Computed values

Formula & Space group & Case & Theory & Remark & Result \\
\hline
the reaction SiH3N(CH3)2* → SiH2N(CH3)2* + H* on Si-terminated TaSi2(10-12) & - & - & rev-vdW-DF2 & - & Si–H distance in the transition state, breaking bond 2.15 Å; magnitude of the TS imaginary frequency with the slab atoms held fixed 545 cm⁻¹; Bader charge on the adsorbate in the transition state (net) -0.84 e; zero-point energy contribution to the forward activation barrier -0.07 eV \\
reaction Ti(C$_{6}$H$_{6}$)* → Ti* + C$_{6}$H$_{6}$* on Al-terminated Al$_{3}$Ti(110) & - & - & r2SCAN+rVV10//rev-vdW-DF2 & this method puts whole depositions too far uphill & reaction energy E$_{rxn}$, non-interacting separate adsorbates 1.87 eV \\
Si$_{2}$H$_{6}$ surface species on ScSi(010) with Sc and Si in the topmost layer (axis lengths c < a < b) & - & - & detailed balance with unit sticking on optB88-vdW//rev-vdW-DF2 & the same calculation in rev-vdW-DF2 missed its lab check on binding energies & log10 of the thermal desorption rate constant k$_{des}$ in s⁻¹ at 200 °C -2.7; log10 of the thermal desorption rate constant k$_{des}$ in s⁻¹ at 300 °C 0.8; log10 of the thermal desorption rate constant k$_{des}$ in s⁻¹ at 400 °C 3.2 \\
InGaZnO$_{4}$ (IGZO) & P2/m, #10 & antisite Zn on the Ga sublattice complexed with a W substitutional on In, with its cations ordered, in its lowest form at each charge & hybrid DFT (HSE06) & the supercell may bias an open shell's anisotropy; not checked against measurements & min eig(P$_{ij}$), elastic dipole tensor, q = +1, E$_{F}$ − E$_{VBM}$ = 0 (positive for expansion) -1.4 eV; second-largest principal value of the elastic dipole tensor P$_{ij}$ at q = +1 with the Fermi level at the valence band edge (positive sign for expansion) 2.9 eV; largest principal value of the elastic dipole tensor in charge state +1 with the Fermi level at the VBM (positive for lattice expansion) 8.0 eV \\
amorphous In-Ga-Zn-O (In:Ga:Zn = 3:1:2) & - & O atom (bonded to 3 In; 3.26 Å from the defect) at an O vacancy (charge 0; the missing O was bonded to 2 In, 1 Ga and 1 Zn; nearest metals In at 1.5 Å, In at 1.7 Å, Ga at 2.3 Å, Zn at 2.9 Å and Ga at 3.4 Å) & HSE06 on r2SCAN geometries & such values missed their lab check; a learned potential made the glass; includes a lasting rearrangement of the glass & ¹⁷O QCC (C_Q) 4.55 MHz \\
perovskite (SrTiO$_{3}$)_8 containing 4 substitutional Ca at Sr positions & - & one quasi-random cell, (001) film clamped to the lattice of LaNiO3, space group Pm & r2SCAN+rVV10 & not checked against measurements; for one orientation of the dopants & effective coordination number of Ca 8; largest deviation of Ca from its ideal lattice site 0.25 Å; mean bond distance around Ti 1.932 Å; shortest Ti bond length 1.852 Å; effective coordination number of Ti 5.7; largest deviation of Ti from its ideal lattice site 0.14 Å \\
amorphous In-Ga-Zn-O (In:Ga:Zn = 2:1:1) & - & O atom (bonded to 2 In and 1 Ga; 3.91 Å from the defect) at an O vacancy (charge 0; the missing O was bonded to 3 In; nearest metals In at 1.7 Å, In at 1.9 Å, In at 2.3 Å, In at 3.1 Å and Ga at 3.3 Å) & HSE06 on r2SCAN geometries & such values missed their lab check; a learned potential made the glass & ¹⁷O QCC (C_Q) 4.17 MHz \\
product complex of the gas-phase reaction Ru(EtCp)(dmpd) + SiH(NH2)3 → RuH(dmpd) + Si(NH2)3(cyclo[C(CH2CH3)CHCHCHCH]) & - & singlet; second reactant: a molecular model of a hydride on nitride; surface modeled: silicon nitride; dmpd: 2,4-dimethylpentadienyl & ωB97X-D3(BJ) & - & d(Si–C) for the bond formed by the reaction 1.87 Å; Si-C Mayer bond order (bond formed by the reaction) 0.95 \\
clean MgO(100) slab & - & reaction Mg(CF3COO)* + CF3COOH(g) → Mg(CF3COO)2* + H* (on O) at a top Mg atom (originally bonded to 5 O), 1.41 nm² cell & rev-vdW-DF2//r2SCAN+rVV10 & not checked against measurements; a state may be metastable & ligand uptake energy (negative = exothermic) -0.85 eV \\
O-covered Ir(111) (3.9 O atoms per nm² on the terrace) & - & etch step *IrO2 + *O → IrO3(g) (the Ir is an adatom, and takes O from the terrace), 1.02 nm² cell & rev-vdW-DF2//r2SCAN+rVV10 & not checked against measurements; a higher saddle may lie on the way; the open-shell product is less sure & overall barrier including desorption (largest rise from any state to a later one) 3.35 eV \\
nitrogen vacancy near the interface of (0001)-oriented GaN with Al$_{2}$O$_{3}$ & - & 1.5 Å into the GaN from interface 1, the Ga face, (0001), of GaN against Al2O3, at a site bonded to 4 Ga & hybrid DFT (HSE06) & one site in one model; the defect moves or rebonds away from this site; includes a wider rearrangement of the stack; this method missed its lab check & effective electron correlation energy, U_eff, of the defect in charge state +1 2.98 eV; effective electron correlation energy, U_eff, of the defect in charge state 0 -1.17 eV \\
h-BN-like GaN with 33.3% In substitution on the cation sublattice, layers constrained to be planar & - & clamped to the wurtzite phase's (0001) plane at -3% biaxial strain, one quasi-random Ga32In16N48 cell & DFT (r2SCAN) & not checked against measurements & energy relative to the wurtzite film 597.1 meV per formula unit \\
freestanding (111)-oriented ZrO$_{2}$ thin film 5 cation layers thick, cut from the ferroelectric orthorhombic Pca2_1 phase & - & polar axis c, with 5 H2O taken up on each face per 46 Å² cell & r2SCAN+rVV10 & not checked against measurements; some molecules are loosely bound and turn easily; sensitive to the arrangement of H; the k-mesh can miss a band edge & electron affinity E$_{vac}$ − E$_{C}$ (bulk E$_{C}$, surface with positive bound polarization charge) 1.04 eV; bulk-based EA of the negatively polarized surface 3.11 eV \\
amorphous HfO$_{2}$ surface with an OH density of 6.7 nm⁻² & - & inhibitor layer of acetylacetone (enol) (bound by Hacac + OH* → C5H7O2* + H2O), 1.19 nm² cell, 0.8 molecules per nm² & r2SCAN+rVV10 & one patch of a glass that a learned potential made & E$_{HOMO}$ − E$_{vac}$ of the slab -4.82 eV; conduction band minimum of the slab relative to vacuum -2.14 eV \\
ring cleavage of surface-bound cyclo[C(CC)CHCH(O)CHCH] to give the open-chain species CHCHCH(O)CHCCC* on Ru(10$\bar{1}$1) & - & - & rev-vdW-DF2 & this method missed its lab check & transition-state energy relative to the adsorbed reactant 1.10 eV \\
the product complex of the gas-phase ligand exchange RuCl4 + AlH3 → RuHCl3 + AlH2Cl & - & singlet & ωB97M-V//ωB97X-D3(BJ) & not checked against measurements; a ground state's spin is unsure & H$_{rel}$ (298 K, separated reactants as zero) -320.4 kJ/mol \\
the aqueous cleavage of the Si-N bond of Si(NH2)2(OH)-NHSiH3 (a cluster model of silicon nitride) by acetic acid & - & 3 further explicit waters, etchant at 1 mol/L, associative path & ωB97M-V/SMD//B3LYP-D4 & this method missed its lab check & Gibbs energy of the seventh transition state relative to the separated reactants (Si-N breaks, 25 °C) 11.3 kJ/mol; ΔG$_{PC}$ relative to isolated reactants (T = 25 °C) -49.1 kJ/mol \\
hydroxyl-terminated α-Al$_{2}$O$_{3}$(0001) with 15.3 bridging OH groups per nm² & - & etch step *Al + *OH + HBr(g) → *Al-Br + H2O(g) (HBr turning OH into H2O), 1.37 nm² cell & HSE06-D3(BJ)//r2SCAN+rVV10 & not checked against measurements & E$_{rxn}$, isolated reactants to isolated products 0.11 eV; best-site net reaction energy including product desorption, relative to the separated reactants 0.11 eV \\
gaseous Sb(SiH3)⁺ & - & cation of: (silyl)antimony & ωB97M-V//ωB97X-D3(BJ) & - & ground state multiplicity M 2 \\
single hydrogen atom at an oxygen vacancy site in amorphous In-Ga-Zn oxide, cation ratio In:Ga:Zn = 2:1:2 & - & mean over sites, Fermi level at the conduction band minimum, against ½O2 and ½H2 & DFT (r2SCAN) & a learned potential made the glass; not checked against measurements; some of its traps are shallow in r2SCAN, and may ionise in a larger cell & E$_{f}$ (q = -1) 4.95 eV \\
NiSi (nickel monosilicide) & Pnma, #62 & freestanding 0.67-nm-thick (010)-oriented thin film, 4 atomic layers & PBEsol on rescaled r2SCAN geometries & not checked against measurements & E − E$_{bulk}$ per atom at 0 K 0.474 eV atom⁻¹; surface excess energy based on nominal area at 0 K 2.14 J m-2 \\
wurtzite ZnO & P63mc & Y on Zn's site, charge +1, no free-carrier scattering, 1e20 defects/cm³, averaged over directions & PBEsol (partly with r2SCAN force constants) + T-matrix and Boltzmann transport & the same calculation in r2SCAN missed its lab check on dopants that give free carriers; the defect's scattering is probably a little low & lattice thermal conductivity κ$_{L}$ at 300 K including only the force-constant perturbation of the defect 32.9 W m-1 K-1 \\
freestanding (111)-oriented Hf$_{0.5}$Zr$_{0.5}$O$_{2}$ thin film 5 cation layers thick, cut from the ferroelectric orthorhombic Pca2_1 phase & - & polar axis c, Hf and Zr in alternate planes, with 1 NH3 taken up on each face per 45 Å² cell & r2SCAN+rVV10 & not checked against measurements; sensitive to the arrangement of H; the k-mesh can miss a band edge & ionization potential E$_{vac}$ − E$_{VBM}$ at the positively polarized surface 4.27 eV; ionization potential of the negatively polarized surface 5.81 eV; electron affinity χ of the positively poled surface 1.29 eV; electron affinity χ of the negatively poled surface 2.83 eV; calculated VBM–CBM gap (counting any surface states) 2.98 eV \\
wurtzite GaN & P63mc & Mg on Ga's site next to a vacancy of N, charge +1, spin 1/2, about Cs symmetry, nucleus: Ga with 3 N at 1.89 Å, 3.55 Å from the atom with the most spin & DD-PBE0 on HSE06 geometries & this charge is never the stable one & C$_{Q}$(⁶⁹Ga) 88.7 MHz; Voronoi atomic spin population ρ 0.135 electrons \\